Simulation summary

1. Si: the Si(001) surface with 6 F added, structure ca0619: PBEsol E − E$_{initial}$ -0.25 eV